[SevenNet-l3i5+D3(BJ) (machine-learned potential)] ordered Mg0.5Cd0.5SnO3 (space group R3): K_0 = 139 GPa
[PBE] GaB2N2P (space group P3m1), in the AlB2N2P lattice: K_0 = 228 GPa
[Stillinger-Weber (force field)] Cd2Zn3SeTe4 (space group Imm2): K_0 = 51 GPa
[EAM (force field)] PtPdNi2 (space group P4mm): K_0 = 190 GPa